Crystal	Space group	Functional	Result
Li₂ReO₄	Cmce	a study of an altermagnet's splitting in HSE06 (with r2SCAN's k-mesh correction)	average altermagnetic splitting ⟨ΔE⟩ from HSE06 0.006 eV
PtCOI₂	P-1	r2SCAN+rVV10	mean atomic volume 28.8 Å³ per atom